First-principles data

Q: What does LDA give for a bilayer of α-In2Se3 (fourfold side down) sliding from AbBcA BcCaB to AbBcA CaAbC stacking (registry given bottom first, anions in caps) (remark: not checked against measurements; rough, as the gap is nearly or fully closed; a layer's own planes slip at some shifts, so it may keep its form only by symmetry)?
A: The change in the potential step ΔV = V(vacuum above) − V(vacuum below) is 14.6 mV, the half the magnitude of the change in 2D out-of-plane polarization on switching is 0.064 pC/m and the peak interlayer shear stress (out of AbBcA BcCaB stacking) is 477 MPa.